Simulation summary

[r2SCAN+rVV10] wurtzite-phase Al0.67Sc0.33N(0001) capacitor with RuO2-terminated SrRuO3(001) top and bottom electrodes shorted together, 8 cation planes thick, ordered alloy with zigzag chains of the rarer cation, cubic perovskite SrRuO3 strained to fit the film, single domain, at the interface that the polarization points toward (remark: not checked against measurements; the electrode is strained by up to 6.2%; an electrode reconstructed; an interface reacted): number of contacts from film Sc to electrode Sr, normalized by interface area = 2.4 per nm², shortest contact distance between film Sc and electrode Sr atoms = 3.97 Å, avg. contact length, film Sc to electrode Sr = 4.17 Å